Computed values

* La₃Zn₈In₃ (C2/m, no. 12), Mg incorporated on the In sublattice (8-fold site), 1-in-6 replacement: BEEF-vdW density of states within about 0.4 eV of the Fermi energy 0.557 states/eV per atom